Formula, Method, Computed band gap E_g [eV], lab value
scheelite LiLuF4, r²SCAN, 8.04, band gap = 11.0 eV (scheelite)